| crystal | symmetry | case | theory | remark | result |
|---|---|---|---|---|---|
| Mg2PtPd | No. 65 | substitutional Au on the Pt site (Au_Pt), 1 in 8 | DFT-PBEsol | - | substitution energy 0.60 eV |
| ordered Sc0.5Al0.5N(11-20) surface | No. 156 | 8.3 Å film | DFT (LDA) | doubtful: it includes the strain energy of another functional's geometry | γ_surf 1.74 J/m2 |
| Si3C(001) surface | No. 63 | 8.3 Å film | r2SCAN+rVV10 | - | workfunction 4.84 eV |
| Pd2NiAu3Sn6 | C2/m | (110) surface, 4.0 Å film | DFT-PBEsol | - | γ_surf 0.88 J/m2 |